crystal; space group; functional; remark; B/G; longitudinal speed of sound [km s⁻¹]; shear sound velocity [km s⁻¹]; vm [km s⁻¹]; TD [K]; minimum lattice thermal conductivity [W m⁻¹ K⁻¹]
Ta2CrFe; Fm-3m; DFT-r2SCAN; metallic, and in good metals electrons carry most of the heat; 2.09; 5.27; 2.85; 3.18; 391; 1.0
La2Te4O11; C2/c; DFT-r2SCAN; -; 1.57; 3.93; 2.31; 2.56; 302; 0.75
Ni3AuZn2; P4/mmm; DFT-r2SCAN; metallic, and in good metals electrons carry most of the heat; 3.62; 4.62; 2.07; 2.34; 302; 0.91
Fe2RhPt; P4/mmm; DFT-r2SCAN; metallic, and in good metals electrons carry most of the heat; 2.19; 5.25; 2.79; 3.12; 390; 1.1
Sr2Pt4Zn3Si; P-4m2; DFT-r2SCAN; metallic, and in good metals electrons carry most of the heat; 4.10; 3.70; 1.59; 1.80; 200; 0.53
Sc6IrAs2; P-62m; DFT-r2SCAN; metallic, and in good metals electrons carry most of the heat; 2.07; 5.22; 2.83; 3.16; 345; 0.81
Sr5Si6; Cmmm; DFT-r2SCAN; metallic, and in good metals electrons carry most of the heat; 1.41; 5.29; 3.20; 3.53; 354; 0.74
Pt3AlO8; R-3m; r²SCAN+rVV10; metallic, and in good metals electrons carry most of the heat; 1.83; 4.11; 2.31; 2.57; 341; 0.96